Calculated properties

| compound | symmetry | case | method | result |
|---|---|---|---|---|
| cubic Ca6AlSnO2 | Fm-3m, no. 225 | +3% biaxial (001) strain at constant perpendicular cell length | r2SCAN meta-GGA | electronic DOS in a window of about ±0.2 eV centered on the Fermi energy 0.523 states/eV per atom; strain energy per atom 13.92 meV/atom; half-trace of the in-plane stress tensor (compression negative) 3.189 GPa |
| orthorhombic Ba4YSbO8 | Cmmm, no. 65 | - | HSE06 hybrid DFT | calculated band gap 4.72 eV |